Simulation summary

compound; symmetry; theory; remark; result
La6BiAs5; C2/m, monoclinic; r2SCAN+rVV10; -; "reflectivity (450 nm) 35 %; reflectivity (550 nm) 32 %; reflectivity (633 nm) 34 %; reflectivity (650 nm) 34 %"
Li4FeRuO6; C2, monoclinic; r2SCAN+U; -; "C11 239 GPa; C12 67.9 GPa; C13 40.7 GPa; C22 244 GPa; C23 38.8 GPa; C33 202 GPa"
HgSnBi2; R-3m, rhombohedral; r2SCAN+rVV10; -; "number of 5d electrons per mercury atom in filled states 9.9; occupied Hg 5d band centre relative to EF -7.40 eV; number of 5s electrons per tin atom in filled states 1.6; occupied Sn 5s band centre relative to EF -6.92 eV; number of 5p electrons per tin atom in filled states 2.5; number of 6s electrons per bismuth atom in filled states 1.9"
Co2Ir; Pnma; r2SCAN meta-GGA; -; "number of 3d electrons per cobalt atom in filled states 7.6; occupied Co 3d band centre relative to EF -2.98 eV; number of 5d electrons per iridium atom in filled states 8.1; occupied Ir 5d band centre relative to EF -3.51 eV"
Ti2NbP; Cmcm; r2SCAN meta-GGA; metallic, and in good metals electrons carry most of the heat; "Pugh's ductility index (B/G) 1.89; longitudinal sound velocity 7.09 km/s; shear wave velocity 3.95 km/s; Debye sound velocity vD 4.40 km/s; Debye temperature TD 524 K; glass limit of κ_lat 1.3 W/m·K"
Ni4Cu; I4/m; r2SCAN + spin-orbit coupling; -; "magnetocrystalline anisotropy constant 0.32 MJ/m³; magnetic anisotropy energy (MAE) 0.027 meV per magnetic atom; anisotropy field 1.4 T; magnetic hardness parameter 1.10; theoretical limit of the magnetic energy product (BH)_max 67 kJ/m³; spin-only magnetisation 0.58 T"
Ca8RuIn2; C2/m, monoclinic; r2SCAN meta-GGA; -; volume 31.2 Å^3/atom
Sc2Pt9Ge; P4/mmm, tetragonal; r2SCAN meta-GGA; -; DOS at the Fermi level (SOC included) 0.55 per eV per atom
Ba2PdPtZn6; Fm-3m; r2SCAN meta-GGA; -; "⟨q_Bader⟩(Ba) 1.24 e; ⟨q_Bader⟩(Pd) -1.08 e; ⟨q_Bader⟩(Pt) -1.45 e; ⟨q_Bader⟩(Zn) 0.01 e"
Hf5Rh6Pd; Immm, orthorhombic; r2SCAN meta-GGA; -; volume 16.6 Å^3/atom
CsLaMnS3; Cmcm, orthorhombic; r2SCAN+rVV10; -; "electron effective mass me* along the c direction 1.1 m₀; electron effective mass me* along the a direction 3.5 m₀; b-axis electron effective mass 16 m₀"
Pt(NH3)2(NO2)2; C2/m, monoclinic; r2SCAN+rVV10; -; "electric field gradient Vzz at O -20.6 ×10²¹ V/m²; EFG asymmetry (O) 0.67; magnitude of CQ(O) 12.7 MHz; highest pure quadrupole resonance frequency of oxygen 3.56 MHz"
C15H23NO5; P1, triclinic; r2SCAN+rVV10 shifted to the HSE06 gap; -; "589 nm refractive index along an indicatrix axis inclined at 52° to b 1.56; refractive index at 589 nm at 32° to the c axis 1.67; refractive index at 589 nm for light polarized at 34° to a 2.18"
Cu3Cr9Se16; R3m, rhombohedral; HSE06 hybrid DFT; -; calculated bandgap 0.00 eV
SrGa2TiO6; C2/c, monoclinic; r2SCAN meta-GGA; -; "mh at 5° to [100] 3.9 m₀; hole eff. mass (b direction) 8.2 m₀; hole mass 5° off the ab-plane normal 8.2 m₀"
UCoGa; P-62m, hexagonal; r2SCAN meta-GGA; -; "worst-axis resistivity scaling figure of merit ρ0 × λ 31.6 ×10⁻¹⁶ Ω m²; degree of transport spin polarisation -68 %"
AgCrZrS4; P2, monoclinic; r2SCAN meta-GGA; -; volume 20.6 Å^3/atom
Li2AgVSe4; I-4, tetragonal; r2SCAN meta-GGA; -; "electron DOS mass mde 1.1 m₀; effective density of states at the conduction band edge at room temperature 2.8e+19 cm^-3; energy distance from the lowest conduction band to the next 0.32 eV; effective mass of a hole (m*h) 1.6 m₀; hole DOS effective mass 3.1 m₀; valence-band effective DOS at room temperature 1.4e+20 cm^-3"
LaSbO; I4/mmm, tetragonal; r2SCAN meta-GGA; -; bulk modulus K 78 GPa
Mg4CuZn; I422; r2SCAN meta-GGA; -; "modulus of rigidity (G) 20.6 GPa; Young's modulus E 55.0 GPa; Poisson ratio 0.34; ρ_calc 3.38 g cm⁻³; modulus of hydrostatic compression 56.4 GPa; A^U 7.9"
LiTlO; R-3m, rhombohedral; r2SCAN+rVV10; -; "energy above hull (E_hull) 16 meV/atom; atomisation energy per atom 3.60 eV per atom; ρ_calc 8.34 g cm⁻³; energy of formation including the spin-orbit interaction -1.291 eV per atom"
YZrFe4Si4; P4/mmm, tetragonal; r2SCAN meta-GGA; -; "reflectivity (450 nm) 42 %; reflectivity (550 nm) 48 %; reflectivity (633 nm) 51 %; reflectivity (650 nm) 51 %"
NaAuTe; P63/mmc, hexagonal; r2SCAN+rVV10; -; "wavelength of the reflectance dip 720 nm; R at the reflectance dip 27 %"
TlAg2NiF8; P2/m, monoclinic; r2SCAN+U; -; CBM effective mass 9.00 m₀